Simulation summary

[ωB97X-D3(BJ)] transition state of the gas-phase insertion MoHCp(CO)3 + SiCl2 → Mo(SiHCl2)Cp(CO)3, on the singlet potential energy surface: length of the breaking Mo–H bond = 1.90 Å, Mayer bond index of the breaking Mo···H bond = 0.33, forming Mo–Si bond length = 2.73 Å, Mayer bond order between the bond-forming Mo and Si atoms = 0.54, forming Si–H bond length = 1.59 Å, Mayer bond order between the bond-forming Si and H atoms = 0.59